First-principles data

r2SCAN shifted to the HSE06 gap gives GaYRb2Si4O12 (C2/c, #15) a threshold energy for direct absorption of 1 per micrometer of 6.79 eV, a computed absorption onset relative to the band gap of 0.79 eV, a threshold energy for direct absorption of 10 per micrometer of 7.87 eV, a direct absorption coefficient at 589 nm of 0.00 per μm and an ideal PCE at 0.5 μm absorber thickness (direct transitions only) of 0.0 %. r2SCAN+rVV10 gives lanthanum tin antimonide (La5SnSb4) (I4/m, #87) a bulk modulus K of 55 GPa.